oxygen vacancy with incorporated fluorine near the interface between amorphous HfO$_2$ and the amorphous Al$_2$O$_3$ beneath it, 5.0 Å into the amorphous Al2O3 from interface 1 by DFT (r2SCAN) (remark: one site in one model; includes a wider rearrangement of the stack; a lower state of another sort isn't counted; an unsure charge correction; a lower structure may be missing; not checked against measurements) => binding energy (positive if bound) relative to interstitial F 5.5 Å into the amorphous Al2O3 (Fermi level at the VBM of amorphous HfO2) 2.37 eV, binding energy (positive if bound) relative to interstitial F 5.5 Å into the amorphous Al2O3 (Fermi level at mid-gap of amorphous HfO2) 2.37 eV
gaseous C2HF5, name: pentafluoroethane by binary-encounter-Bethe (BEB) theory on G0W0 levels//ωB97X-D3(BJ) (remark: not checked against measurements) => electron-impact ionization rate coefficient (Maxwellian electrons, kT = 2 eV) 1.6e-17 m³/s, electron-impact ionization rate coefficient (Maxwellian electrons, kT = 3 eV) 2.9e-16 m³/s, electron-impact ionization rate coefficient (Maxwellian electrons, kT = 5 eV) 3.8e-15 m³/s, electron-impact ionization rate coefficient (Maxwellian electrons, kT = 10 eV) 3.3e-14 m³/s
free-standing HfO$_2$ slab (parent phase: polar orthorhombic Pca21, orientation: (100), cation layers: 6), polar axis c, 1×2 cell, bare, doped with 1 Ce for Hf per 51 Å² cell, dopants in the outermost cation layer by PBEsol on r2SCAN+rVV10 geometries (remark: the same calculation in r2SCAN+rVV10 missed its lab check; includes a lasting rearrangement of the host) => segregation energy from the film's middle (negative if favorable) -0.998 eV per Ce
triclinic ordered GeSe$_{0.25}$S$_{0.75}$ [No. 2], $\mathrm{Li_{Ge}}$, an ordered alloy, on the 2i site with 3 S neighbours at a mean 2.44 Å by DD-RSH-CAM => distance from the Li atom to its nearest neighbour, S (charge -1) 2.40 Å, displacement of the Li atom from the lattice site (charge -1) 0.30 Å